CdHgZn6Te8 in Cm, neutral Cd interstitial, 32-atom cell, from the pure elements
functional: DFT-HSE06
formation enthalpy: 0.96 eV